DFT results

When cyclo[C(CHC)CHCCHCHCH]* + O* → cyclo[C(CHC)CCCHCHCH]* + OH* on Ru(10-11) is calculated with harmonic transition-state theory on r2SCAN+rVV10//rev-vdW-DF2 (remark: the same calculation in rev-vdW-DF2 missed its lab check on barriers; the barrier may be too low, as DFT didn't follow the whole path), the log₁₀(k_1/s⁻¹), forward step, per site with θ = 1 for each adsorbed reactant, T = 200 °C is -4.5, the log₁₀(k_1/s⁻¹), forward step, per site with θ = 1 for each adsorbed reactant, T = 300 °C is -1.5, the log₁₀(k_1/s⁻¹), forward step, per site with θ = 1 for each adsorbed reactant, T = 400 °C is 0.7 and the log10 of the reverse reaction rate per site in s⁻¹ at unit coverages and 300 °C is 1.1.